Computed values

Calculations on a palladium dopant on a nickel site (Pd_Ni) in HNiOCl in Cm (substitution level 1/9) with DFT-r2SCAN yield a net spin magnetization integrated over the cell of 14 Bohr magnetons and a maximum local spin moment of 1.626 Bohr magnetons.
With PET-OMat-S (machine-learned potential), we obtain for TaW2Mo in P4mm a formation energy from the elements of -0.11 eV/atom.
With TM, we obtain for Ta8VCr3Fe4 in P4/mmm (remark: doubtful: it includes the strain energy of another functional's geometry) a mixing enthalpy with respect to Pm-3m Ta2CrFe and Pm-3m Ta2VFe of 5.624 meV per atom.
With PET-OMat-S (machine-learned potential), we obtain for Sc4SbTe3 in Pmm2 a volume of 26.1 Å³/atom.